Simulation summary

Q: What does HSE06 on r²SCAN geometries give for an added Cu atom in a-GeO2 (+2 charge state, Fermi level at the middle of the gap, averaged over supercells using the most stable site in each) (remark: not checked against measurements; a learned potential made the glass)?
A: The solution energy relative to a free Cu atom is -2.63 eV.

Task: estimate the PBEsol on r²SCAN geometries result for one extra Mo atom in porous carbon-doped silicon oxide (SiCOH) with two methyl groups for each three Si (+2 charge state, Fermi level at the middle of the gap, averaged over supercells using the most stable site in each) (remark: not checked against measurements; the glass is a bond-switching model).
Answer: solution energy referenced to bulk Mo 6.84 eV and solution energy relative to a free Mo atom -0.27 eV

Q: What does r²SCAN give for interstitial F in Ta (space group Im-3m) (most stable site, F next to 6 Ta, F taken from F2 gas) (remark: not checked against measurements)?
A: The solution energy E_sol excluding zero-point energy is -1.86 eV and the dissolution energy including zero-point vibrational energy is -1.84 eV.

Q: What does HSE06 on r²SCAN geometries give for an added Cu atom in a-Si2N2O (q = 0, ensemble mean over amorphous models, lowest-energy site in each) (remark: not checked against measurements; a learned potential made the glass; charge or spin leaves the guest in some cells; the guest binds to a flaw of the glass in some cells)?
A: The solution energy relative to a free Cu atom is -1.11 eV.

Task: estimate the RPBE on rescaled r²SCAN geometries result for interstitial H in Mo3Si (space group Pm-3n) (most stable site, H taken from H2 gas) (remark: not checked against measurements).
Answer: solution energy E_sol excluding zero-point energy 1.10 eV and solution energy E_sol with r²SCAN ZPE 1.24 eV

Task: estimate the PBEsol on r²SCAN geometries result for Ga substituting for Al (Ga_{Al}) in tetragonal Al2Cu (space group I4/mcm) (remark: not checked against measurements).
Answer: solution energy of Ga relative to bulk Ga and bulk Al 0.13 eV

Task: estimate the PBEsol on r²SCAN geometries result for an added Ru atom in a-Al2SiO5 (q = 0, ensemble mean over amorphous models, lowest-energy site in each) (remark: not checked against measurements; a learned potential made the glass).
Answer: solution energy referenced to bulk Ru 4.03 eV and solution energy relative to a free Ru atom -3.74 eV

Task: estimate the DD-PBE0 on r²SCAN geometries result for an added Ru atom in a-AlN (-1 charge state, Fermi level at the middle of the gap, averaged over supercells using the most stable site in each) (remark: not checked against measurements; a learned potential made the glass).
Answer: solution energy relative to a free Ru atom -2.34 eV

Q: What does r²SCAN give for an extra Mg atom in densified amorphous SiO2 (charge +2, Fermi level at mid-gap, mean over cells' lowest sites) (remark: not checked against measurements; the glass is a bond-switching model)?
A: The solution energy referenced to bulk Mg is -0.57 eV and the solution energy relative to a free Mg atom is -2.28 eV.

Q: What does r²SCAN give for an interstitial Mg atom in a-SiOₓ (x = 1.5) (q = 0, ensemble mean over amorphous models, lowest-energy site in each) (remark: not checked against measurements; the glass is a bond-switching model; the glass settled further in some cells)?
A: The solution energy referenced to bulk Mg is 0.88 eV and the solution energy relative to a free Mg atom is -0.83 eV.

Task: estimate the r²SCAN result for Co substituting for Zr (Co_{Zr}) in hexagonal ZrB2 (space group P6/mmm) (element-rich limits at μi = μi(pure element) or where a vacancy formation energy reaches zero, other compounds neglected) (remark: not checked against measurements; may not be converged with the cell's size).
Answer: defect formation energy of dissolved Co, Zr-rich chemical potentials, bulk Co reference 4.59 eV and defect formation energy of dissolved Co, B-rich chemical potentials, bulk Co reference 1.39 eV

Q: What does optB86b-vdW on r²SCAN geometries give for Mo on Nb's site in NbN (space group P-6m2) (rich limits set by the pure elements or spontaneous vacancies, ignoring other compounds) (remark: not checked against measurements)?
A: The defect formation energy of dissolved Mo, Nb-rich chemical potentials, bulk Mo reference is 1.25 eV and the defect formation energy of dissolved Mo, N-rich chemical potentials, bulk Mo reference is -1.42 eV.